Crystal; Functional; Remark; Result
MoF2* → MoF* + F* on the Mo/N-terminated β-Mo2N(001) surface; rev-vdW-DF2; -; "Mo-F bond length in the transition state (breaking bond) 2.72 Å; absolute value of the transition-state imaginary frequency, frozen slab 33 1/cm; Bader charge on the adsorbate in the transition state (net) -0.63 e; ΔE_ZPE‡ for the forward reaction -0.03 eV"
reaction MoF5* + B* → MoF4* + BF* on the Mo(110) surface; rev-vdW-DF2; a lower path, on which other bonds change too, may exist; "Mo-F bond length in the transition state (breaking bond) 2.27 Å; TS F···B distance (bond formation) 1.80 Å; absolute value of the transition-state imaginary frequency, frozen slab 381 1/cm; Bader charge on the adsorbate in the transition state (net) -1.87 e; ΔE_ZPE‡ for the forward reaction -0.04 eV"
the reaction MoF6* + H* → MoF5* + HF* on Si-terminated Mo5Si3(110); rev-vdW-DF2; "a much lower path may exist; DFT didn't follow the whole path"; "Mo-F bond length in the transition state (breaking bond) 2.06 Å; TS F···H distance (bond formation) 1.27 Å; absolute value of the transition-state imaginary frequency, frozen slab 963 1/cm; Bader charge on the adsorbate in the transition state (net) -1.59 e; ΔE_ZPE‡ for the forward reaction -0.08 eV"
reaction MoF6* + SiH3* → MoF5* + SiH3F* on the Si-terminated tetragonal MoSi2(112) surface; rev-vdW-DF2; "the saddle is only one stage's, and another may be higher; DFT didn't follow the whole path"; "Mo-F bond length in the transition state (breaking bond) 2.19 Å; TS F···Si distance (bond formation) 1.79 Å; absolute value of the transition-state imaginary frequency, frozen slab 257 1/cm; Bader charge on the adsorbate in the transition state (net) -0.88 e; ΔE_ZPE‡ for the forward reaction 0.00 eV"